DFT results

[r²SCAN] W4C3Si in P63/mmc, In substituting for Si, 25% In: cell length a = 3.137 Å, unit-cell edge length c = 22.48 Å, average distance from the dopant site to its 6 nearest neighbors = 3.024 Å, volume change per atom = 3.340 %
[r²SCAN] delafossite PtCoO₂, As(Co), site fraction 1/7: cell length a = 2.849 Å, unit-cell edge length c = 17.99 Å, average distance from the dopant site to its 6 nearest neighbors = 1.889 Å, volume change per atom = 2.591 %